Computed values

An added Cl atom (bonded to 1 Si at 2.01 Å; 5.5 Å into the amorphous SiO2 from the interface at the Si face (0001) of 4H-SiC) at a Si dangling bond (backed by three O) with added Cl (charge 0; 5.0 Å into the amorphous SiO2 from the interface at the Si face (0001) of 4H-SiC) in a stack of SiO2 on polar 4H-SiC surfaces was studied in DFT-HSE06 (remark: one small model of the interface), where its net charge on Cl from ground-state IAO population analysis equals -0.27 e.

An O atom (bonded to 1 In and 2 Zn at 1.92 to 2.08 Å) in amorphous InZnO_x (In/Zn = 1/2) (sample 4, generated by quenching, no defect introduced) was studied in DFT-r2SCAN (remark: such values missed their lab check; a learned potential made the glass), where its ¹⁷O QCC (C_Q) equals 4.57 MHz and its electric field gradient asymmetry parameter equals 0.34.